Simulation summary

With HSE12s, we obtain for the (100) surface of GdKTe4 (space group P4/nbm, #125) (film 10.1 angstroms in thickness) a total magnetic moment per atom of 1.17 μB/atom.
Calculations on Sc3Ti3Zn7 (space group R3m, #160) with HSE06 yield a total magnetic moment per atom of 0.46 μB/atom.